Simulation summary

formula, system, method, remark, absolute energy difference between the two domains [eV]
proton bound to O at the 180° domain wall on (11-20) in R3c LiTaO3, "Y-type domain wall, defect charge +1, position (0.25, 0.625, 0.875) referred to the paraelectric parent's rhombohedral cell, one defect per 81 Å² in the wall plane", PBEsol on r²SCAN+rVV10 geometries, "not checked against measurements; uncorrected for its images' field, which can attract the wall", 0.003
substitutional lanthanum at the Hf site in the 180° polarization domain wall lying on (100) in Pca2_1 HfO2, "tetragonal order retained and polar layers in registry across the DW, defect charge -1, site (0.5, 0, 0.5) of the nonpolar reference cell, 1 defect/51 Å² of DW", LDA on r²SCAN+rVV10 geometries, "not checked against measurements; uncorrected for its images' field, which can attract the wall", 0.002
Al substituting for Hf paired with an O vacancy at the 180° domain wall on (010) in polar orthorhombic (Pca2₁) HfO2, "for a complex in the +1 charge state at (0, 0, 0) and (-0.25, -0.25, 0.25) of the nonpolar parent cell, 3-fold oxygen site, one complex per 53 Å² of Pbca-like wall, tetragonal distortion inverted, polar layers in registry", r²SCAN on r²SCAN+rVV10 geometries, "not checked against measurements; uncorrected for its images' field, which can attract the wall", 0.000
substitutional strontium at the Hf site in the 180° polarization domain wall lying on (010) in Pca2_1 Hf0.5Zr0.5O2, "tetragonal pattern continued through the wall, zero offset of the polar layers, cation order of alternating c planes, one defect (q = -2) per 53 Å² of wall, located at (0, 0, 0) in the cell of the nonpolar parent", HSE06 on r²SCAN+rVV10 geometries, "not checked against measurements; uncorrected for its images' field, which can attract the wall", 0.003
interstitial O at the 180° domain wall on (010) in polar orthorhombic (Pca21) Hf0.5Zr0.5O2, "tetragonal pattern continued through the wall, zero offset of the polar layers, cation order of alternating c planes, one defect (q = -2) per 53 Å² of wall, located at (0, 0, 0.5) in the cell of the nonpolar parent", r²SCAN+rVV10, "not checked against measurements; the defect partly reverses its neighbours; the defect changes its form as the wall passes; uncorrected for its images' field, which can attract the wall", 0.000
La substituting for Hf paired with an O vacancy at the 180° domain wall on (100) in polar orthorhombic (Pca2₁) Hf0.5Zr0.5O2, "tetragonal pattern preserved, polar layers aligned, layered cation ordering along c, charge state +1, defect at (0, 0, 0) and (0.25, -0.25, -0.25) in the nonpolar parent cell, 3-fold coordinated O site, one defect per 51 Å² of wall area", r²SCAN+rVV10, "not checked against measurements; uncorrected for its images' field, which can attract the wall", 0.851
substitutional hafnium at the Zr site in the 180° polarization domain wall lying on (100) in Pca2_1 ZrO2, "tetragonal order retained and polar layers in registry across the DW, defect charge 0, site (0, 0, 0) of the nonpolar reference cell, 1 defect/51 Å² of DW", PBEsol on r²SCAN+rVV10 geometries, not checked against measurements, 0.001
Y substituting for Hf paired with an O vacancy at the 180° domain wall on (100) in polar orthorhombic (Pca2₁) HfO2, "X_2^- mode keeps its sign across the DW, polar layers unshifted, q = +1, pair at (0, 0, 0) and (0.25, -0.25, -0.25) in the nonpolar reference cell, O_3c site, 1 pair/51 Å² of DW", r²SCAN+rVV10, "not checked against measurements; uncorrected for its images' field, which can attract the wall", 0.268
substitutional tungsten at the Hf site in the 180° polarization domain wall lying on (010) in Pca2_1 Hf0.5Zr0.5O2, "tetragonal pattern continued through the wall, zero offset of the polar layers, cation order of alternating c planes, one defect (q = +2) per 53 Å² of wall, located at (0, 0, 0) in the cell of the nonpolar parent", r²SCAN+rVV10, "not checked against measurements; uncorrected for its images' field, which can attract the wall", 0.000
Gd replacing Al at the 180° (21-30) DW in wurtzite-phase AlN, "IDB* inversion domain boundary, kinks every 2½ unit cells, wall step by motion of these kinks, defect charge 0, 1 defect per 82 Å² of wall", HSE06 on r²SCAN+rVV10 geometries, not checked against measurements, 0.000
a vacancy of O at the 180° domain wall on (010) in polar orthorhombic (Pca21) HfO2, "with the tetragonal pattern kept and the polar layers in register, charge +2, defect at (0.25, 0.75, 0.25) of the non-polar parent's cell, 3-fold O site, one defect per 53 Å² of wall", PBEsol on r²SCAN+rVV10 geometries, "not checked against measurements; uncorrected for its images' field, which can attract the wall", 0.020
Y substituting for Hf paired with an O vacancy at the 180° domain wall on (100) in polar orthorhombic (Pca2₁) Hf0.5Zr0.5O2, "tetragonal distortion pattern reversed, polar layers aligned, cation layers alternating along c, charge state +1, defect pair at (0, 0, 0) and (0.25, -0.25, -0.25) in the nonpolar parent cell, 3-fold coordinated O site, wall area 51 Å² per pair", HSE06 on r²SCAN+rVV10 geometries, "not checked against measurements; the defect changes its form as the wall passes; uncorrected for its images' field, which can attract the wall", 0.131